First-principles data

| formula | symmetry | case | theory | remark | result |
|---|---|---|---|---|---|
| the reaction (EtCp)* → cyclo[C(CHCH3)CHCHCHCH]* + H* on Al/Ni-terminated NiAl(110) | - | - | rev-vdW-DF2 | this method missed its lab check | activation barrier from the adsorbed reactant 0.80 eV |
| monoclinic HfO2 | P21/c | interstitial C, charge +2, C1 symmetry, local vibrational mode: the 3rd highest of 3, mostly of atoms other than the defect's C | DFT (r2SCAN) | may lie within the host's longitudinal optical band | share of the mode's kinetic energy (on an O 1.31 Å from the defect's C) 0.45; share of the mode's kinetic energy (on an O 1.33 Å from the defect's C) 0.40; share of the mode's kinetic energy (on the defect's C) 0.10 |
| Cu on Nb's site in amorphous NbN | - | mean over sites | PBEsol on r²SCAN geometries | not checked against measurements; a learned potential made the glass | substitution energy (against bulk Cu and bulk Nb) 2.61 eV |
| amorphous HfF4 | - | reaction Hf(OCH3)2* + 2 F* → Hf vacancy + HfF2(OCH3)2(g) at a top Hf atom (originally bonded to 6 F), 1.39 nm² cell | r²SCAN+rVV10 | not checked against measurements; one site of one small amorphous model | desorption energy of the etch product 3.71 eV |
| dissociation of adsorbed CH2NH into adsorbed CH2N and H on Ir(111) | - | - | harmonic transition-state theory on rev-vdW-DF2 | this method missed its lab check on barriers | log10 of the forward rate constant in s⁻¹ (200 °C) 1.7; log10 of the forward rate constant in s⁻¹ (300 °C) 3.8; log10 of the forward rate constant in s⁻¹ (400 °C) 5.3; log10 of the backward rate constant in s⁻¹ (300 °C, per site at unit coverages) 2.4; log10 of the reaction probability per collision from the gas (300 °C) 0.0 |
| gas-phase dissociative ionization e⁻ + InMe3(OMe2) → InMe3 + Me2O⁺ + 2 e⁻ | - | - | r²SCAN-D4//ωB97X-D3(BJ) | not checked against measurements | thermochemical threshold energy at 0 K 10.00 eV |
| ZnGaInO4 | P2/m, monoclinic | Li–vacancy complex (LiZn–VO), Ga and Zn ordered in rows, charge 0, spin 1/2, on the O site with 3 In and 1 Zn at a mean 2.12 Å, about Cs symmetry, nucleus: In with 5 O at 2.13 to 2.21 Å, 3.38 Å from the atom with the most spin, mean of 2 alike | r²SCAN on HSE06 geometries | this charge is never the stable one | quadrupole coupling eQVzz/h of ¹¹⁵In 208 MHz; net spin on the atom (in its Voronoi cell) 0.134 electrons |
| V2B3 | Cmcm, orthorhombic | at the r2SCAN equilibrium geometry, lattice constants ordered c < a < b | DFT (PBEsol) | - | mean Fermi velocity 4.26 ×10⁵ m/s |
| α-Co | - | Ti–vacancy complex (TiCo–VCo), most stable configuration on the diffusion path | RPBE | a rival form or path lies close; this method missed its lab check | lowest principal value of the elastic dipole (positive if it expands the crystal) -1.5 eV; middle principal value of the elastic dipole (positive if it expands the crystal) -0.8 eV; highest principal value of the elastic dipole (positive if it expands the crystal) 3.4 eV |
| (0001) face of low quartz (α-SiO2), terminated by geminal silanols at 9.7 per nm² | - | surface O atom (bonded to H, and to O of the adsorbate; accepting an H bond from O, donating an H bond to O; 0.1 Å above the adsorbate-free surface's top heavy atom) beside reacted atomic O (turned into HO2 (with OH from the slab, on Si)), adsorption density 0.70 nm⁻² | PBEsol ΔSCF on r²SCAN+rVV10 geometries | its lab check passed, but had no case like this; other products may be lower; less sure, as electrons probably drifted into a level that the hole pulls down | core-level O 1s binding energy (from the vacuum level of the adsorbate-free surface, calibrated to one measured line) 539.46 eV; core-level O 1s binding-energy shift (relative to the substrate's own line) 1.48 eV |
| W4/Rh(111) | - | prior to any reaction with the substrate | RPBE | the same calculation in r2SCAN+rVV10 missed its lab check | energy of the heaped or upright form less the flat-lying form 0.65 eV |
| wurtzite AlN doped with Sc (16.7% of all cation sites), with the dopants restricted to alternating c-planes | - | Al40Sc8N48 supercell, zero stress, monodomain | r²SCAN+rVV10 | - | elastic constant C11 353 GPa; elastic constant C12 143 GPa; elastic constant C13 123 GPa; elastic constant C33 299 GPa; elastic constant C44 106 GPa |
| gas-phase ion-pair formation e⁻ + W(NtBu) → W⁻ + NtBu⁺ (rearranged) + e⁻ | - | - | CCSD(T)//ωB97X-D3(BJ) | not checked against measurements; some of this molecule's thresholds have a large triples correction | thermochemical threshold energy at 0 K 10.62 eV |
| wurtzite AlN co-doped with Zn (16.7% of cation sites) and Ti (16.7% of cation sites) | - | single-domain (0001) epitaxial film, +1% biaxial strain, alloy modeled by one Al32Zn8Ti8N48 SQS | r²SCAN+rVV10 | not checked against measurements | elastic constant C11 328 GPa; elastic constant C12 133 GPa; elastic constant C13 120 GPa; elastic constant C33 269 GPa; elastic constant C44 101 GPa |
| 8L MoSe2 (AbA BcB CaC AbA BcB CaC AbA BcB stacking) | - | stacking order: bottom → top, anions: uppercase | r²SCAN+rVV10 | not checked against measurements | share of the valence band maximum on layer 6 from the bottom 29 %; share of the valence band maximum on layer 7 from the bottom 46 %; share of the valence band maximum on layer 8 from the bottom 17 %; conduction band minimum relative to the vacuum above (at 0.56 of the way from Γ to K) -4.397 eV; share of the conduction band minimum on layer 1 from the bottom 24 %; share of the conduction band minimum on layer 2 from the bottom 39 % |
| bare C54-phase TiSi2(001) | - | C atom (bonded to 3 H and N; one of 2 alike) of intact adsorbed HNMe2, adsorption density 0.64 nm⁻² | PBEsol ΔSCF on r²SCAN+rVV10 geometries | not checked against measurements; the thin slab distorts; the surface is metastable, as it has a lower form | core-level C 1s binding-energy shift (relative to C bonded to 3 H and N in gaseous HNMe2, after adding the adsorbate-free surface's work function) -1.22 eV |
| F⁻-induced Si–O bond scission in the SiO2 model cluster SiF3-OSiF3 in water | - | 3 additional explicit H₂O, etchant at 1 mol L⁻¹, associative reaction path | LC-ωPBE-D3(BJ)/SMD//B3LYP-D4 | this method missed its lab check | Gibbs energy of the first intermediate relative to the separated reactants (adduct, 25 °C) -42.7 kJ/mol; Gibbs energy of the second transition state relative to the separated reactants (Si-O forms, 25 °C) -30.0 kJ/mol; Gibbs energy of the second intermediate relative to the separated reactants (adduct, 25 °C) -57.1 kJ/mol; Gibbs energy of the third transition state relative to the separated reactants (Si-O breaks and 3 H transfers, 25 °C) -16.7 kJ/mol; Gibbs energy of the product complex relative to the separated reactants (25 °C) -42.4 kJ/mol |
| ordered Hf0.5Zr0.5O2 | Pc, monoclinic | C-on-O substitution (CO), polar orthorhombic phase, Hf and Zr in alternate (001) planes, charge +3, spin 1/2, on the O site with 2 Hf and 2 Zr at a mean 2.19 Å, about C1 symmetry, nucleus: C with 2 O at 1.38 to 1.39 Å, 1 Hf at 2.26 Å and 2 Zr at 2.32 to 2.74 Å, part of the defect and with the most spin | hybrid DFT (HSE06) | - | isotropic ¹³C hyperfine coupling a 71.5 MHz; axial ¹³C hyperfine coupling b (A∥ = a + 2b) 63.1 MHz; net spin on the atom (in its Voronoi cell) 0.562 electrons; net s spin on the atom (in its PAW sphere) 0.021 electrons; net p spin on the atom (in its PAW sphere) 0.314 electrons |
| rutile SnO2 | - | Zn-on-Sn substitution (ZnSn), ground-state configuration in each charge state | hybrid DFT (HSE06) | not checked against measurements | relaxation volume (charge -1, Fermi level at the valence band top) 3.1 Å³; relaxation volume (charge -1, Fermi level at the conduction band bottom) -5.8 Å³ |
| Ti(N(CH3)2)2(NH3)Cp adsorbed on N/Ti-terminated TiN(100) | - | - | optB88-vdW//rev-vdW-DF2 | the same calculation in rev-vdW-DF2 missed its lab check | formation energy (against Ti(s), CH4(g), NH3(g) and H2(g)) 5.45 eV |
| layered hexagonal Al0.83Sc0.17N doped with 16.7 cat% La, held flat | - | unstressed, disorder represented by a single Al32Sc8La8N48 quasirandom cell | r²SCAN+rVV10 | not checked against measurements | energy relative to the wurtzite phase 216.4 meV per formula unit |
| reaction Ni(Cp)* → Ni(cyclo[CCHCHCHCH])* + H* on Ni-terminated δ-Ni2Si(100) (axes b < a < c) | - | - | RPBE//rev-vdW-DF2 | - | activation barrier from the adsorbed reactant 0.96 eV |
| amorphous 10:1:1 indium-gallium-zinc oxide | - | In atom (bonded to 5 O at 2.10 to 2.18 Å) (the highest in coupling of 3 such), quenched sample no. 2, free of defects | LAK on r²SCAN geometries | such values missed their lab check, which had only other elements; a learned potential made the glass | quadrupole coupling C_Q of ¹¹⁵In 181 MHz |
| gaseous Hf(CH3O)4 | - | - | ωB97X-D3(BJ) | - | dipole moment 0.02 D |
| dissociation of adsorbed SiFI2 into SiI2* and F* on Si-terminated CoSi2(111) | - | - | harmonic transition-state theory on rev-vdW-DF2 | this method missed its lab check on barriers | log10 of the forward rate constant in s⁻¹ (200 °C) 7.5; log10 of the forward rate constant in s⁻¹ (300 °C) 8.4; log10 of the forward rate constant in s⁻¹ (400 °C) 9.0; log10 of the backward rate constant in s⁻¹ (300 °C, per site at unit coverages) 9.8 |
| reaction CH2CC(a) → CHCC(a) + H(a) on PtSi(011), Si termination, b < a < c axis convention | - | - | optB88-vdW//rev-vdW-DF2 | the same calculation in rev-vdW-DF2 missed its lab check; the barrier may be too low, as DFT didn't follow the whole path | activation barrier from the adsorbed reactant 1.77 eV |
| interstitial molecular O2 in amorphous indium gallium oxide (In:Ga = 1:2) | - | charge 0, as a triplet O2 molecule, with O bonded to In at 2.61 Å, and O bonded to no metal | DFT (r2SCAN) | a learned potential made the glass | O-O bond length 1.208 Å; highest harmonic wavenumber of the defect's atoms, with the host held 1551 cm-1; mean Bader charge of that O -0.05 e |
| amorphous 1:3:2 indium-gallium-zinc oxide | - | O atom (neighbours Ga at 1.81 Å (which has 4 O), In at 2.11 Å (5 O), In at 2.34 Å (5 O); 2.06 Å from the defect) at an O vacancy (charge +2; the missing O was bonded to 1 In, 1 Ga and 1 Zn; nearest metals Zn at 1.7 Å, Ga at 2.0 Å, In at 2.3 Å, Ga at 2.6 Å and Ga at 2.8 Å) | HSE06 ΔSCF on r²SCAN geometries | not checked against measurements; a learned potential made the glass; without the cell's charged background, about 0.2 eV higher per unit of positive charge | core-level O 1s binding-energy shift (relative to its element's mean in the defect-free film) 0.44 eV |
| polar Pca2₁ Hf0.5Zr0.5O2 containing Y on 6.25% of cation sites together with compensating O-site vacancies on 1.56% of O sites | - | (111) film, -3% epitaxial strain, one Hf15Zr15Y2O63 SQS supercell | r²SCAN+rVV10 | - | volume per cation site 32.80 Å³; mean polar displacement of the anions from their fluorite sites 0.275 Å; mean in-plane stress (positive if tensile) -12.5 GPa |
| amorphous 1:3:6 indium-gallium-zinc oxide | - | O atom (bonded to 1 In, 1 Ga and 2 Zn; 3.09 Å from the defect) at an O vacancy (charge 0; the missing O was bonded to 1 Ga and 2 Zn; nearest metals Zn at 1.6 Å, Ga at 1.6 Å, Zn at 2.2 Å, Zn at 2.6 Å and Ga at 3.3 Å) | HSE06 on r²SCAN geometries | such values missed their lab check; a learned potential made the glass | quadrupole coupling C_Q of ¹⁷O -2.71 MHz |
| perovskite-phase SrTiO3 | - | (001) film clamped to the lattice of SrRuO3, space group Cc, pseudocubic axes a ≤ b, single domain at 0 K and fixed strain | DFT (PBEsol) | the same calculation in r2SCAN+rVV10 missed its lab check; functionals disagree on how polar it is; seems to include a switch that may be irreversible; the cell is polar, so this may be a frozen ferroelectric's response; its symmetry isn't settled; omits the quantum motion that keeps real SrTiO3 non-polar | permittivity between fields of ±1 MV/cm (normal to the film) 237; polarization induced by 1 MV/cm (normal to the film, in the stiffer sense) 10.99 μC/cm²; energy density stored at 1 MV/cm (normal to the film, in the stiffer sense) 4.49 J/cm³ |
| second intermediate in the aqueous cleavage of the Si-N bond of Si(NH2)3-NHSiH3 (a cluster model of silicon nitride) by water (helped by F⁻) | - | 3 further explicit waters, etchant at 1 mol/L, associative path; at this point: adduct | ωB97M-V/SMD//B3LYP-D4 | - | Si-N Wiberg bond order (bond to the leaving group) 0.45; intrinsic atomic orbital charge on the central Si 1.72 e; intrinsic atomic orbital charge on the leaving N -0.97 e; Si-O Wiberg bond order (new bond) 0.71 |